First-principles data

HSE06 on r2SCAN geometries run on amorphous oxide of In and Ga in the atomic ratio 1:2, Ga atom (bonded to 4 O; 3.92 Å from the defect) at an O vacancy (charge 0; the missing O was bonded to 2 In and 2 Ga; nearest metals In at 1.8 Å, Ga at 2.1 Å, Ga at 2.1 Å, In at 2.6 Å and Ga at 3.3 Å) (remark: such values missed their lab check; a learned potential made the glass; the sign means little, as η is near 1) finished: ⁷¹Ga QCC (C_Q) = 14.9 MHz
LAK on r2SCAN geometries run on a-Ga₂O₃, Ga atom (bonded to 4 O; 3.58 Å from the defect) at an O vacancy holding one H (charge -1; as H on metal; the missing O was bonded to 3 Ga; nearest metals Ga at 1.7 Å, Ga at 1.7 Å, Ga at 2.0 Å, Ga at 3.3 Å and Ga at 3.3 Å) (remark: such values missed their lab check; a learned potential made the glass; metals trap two of the electrons; the sign means little, as η is near 1) finished: ⁷¹Ga QCC (C_Q) = 10.4 MHz
HSE06 on r2SCAN geometries run on amorphous oxide of In and Ga in the atomic ratio 1:5, Ga atom (bonded to 5 O; 3.63 Å from the defect) at interstitial H (charge -1; as a hydroxyl; nearest metals In at 2.5 Å, Ga at 2.6 Å, Ga at 2.6 Å, In at 3.0 Å and Ga at 3.2 Å) (remark: such values missed their lab check; a learned potential made the glass; metals trap two of the electrons, and in HSE06 such forms are almost never as stable as charge +1) finished: ⁷¹Ga QCC (C_Q) = 25.7 MHz
LAK on r2SCAN geometries run on amorphous Ga-Zn oxide (Ga:Zn = 2:1), Ga atom (neighbours O at 1.88, 1.89, 1.91 and 2.34 Å; H at 1.58 Å; nearest metal Zn at 2.75 Å; 1.58 Å from the defect) at interstitial H (charge -1; as H on metal; nearest metals Ga at 1.6 Å, Zn at 1.9 Å, Ga at 3.0 Å, Ga at 3.3 Å and Ga at 3.6 Å) (remark: such values missed their lab check; a learned potential made the glass; usually not the lowest form at this charge; includes a lasting rearrangement of the glass) finished: ⁷¹Ga QCC (C_Q) = -15.9 MHz, EFG tensor asymmetry = 0.73
HSE06 on r2SCAN geometries run on amorphous oxide of Ga and Zn in the atomic ratio 1:1, Ga atom (bonded to 4 O; 3.27 Å from the defect) at interstitial H (charge -1; as a hydroxyl; nearest metals Zn at 2.5 Å, Zn at 2.6 Å, Zn at 3.0 Å, Ga at 3.0 Å and Zn at 3.2 Å) (remark: such values missed their lab check; a learned potential made the glass; metals trap two of the electrons) finished: ⁷¹Ga QCC (C_Q) = 27.5 MHz
LAK on r2SCAN geometries run on amorphous In-Ga-Zn oxide (In:Ga:Zn = 2:3:1), Ga atom (bonded to 5 O; 3.51 Å from the defect) at an O vacancy (charge +2; the missing O was bonded to 1 In, 1 Ga and 1 Zn; nearest metals Zn at 1.7 Å, Ga at 1.9 Å, In at 2.3 Å, Ga at 3.5 Å and Ga at 3.8 Å) (remark: such values missed their lab check; a learned potential made the glass) finished: ⁷¹Ga QCC (C_Q) = 12.7 MHz
LAK on r2SCAN geometries run on amorphous oxide of Ga and Zn in the atomic ratio 5:1, Ga atom (bonded to 4 O; 3.74 Å from the defect) at interstitial H (charge -1; as a hydroxyl; nearest metals Zn at 2.5 Å, Ga at 2.5 Å, Ga at 2.6 Å, Ga at 2.6 Å and Ga at 2.8 Å) (remark: such values missed their lab check; a learned potential made the glass; metals trap two of the electrons) finished: ⁷¹Ga QCC (C_Q) = -17.6 MHz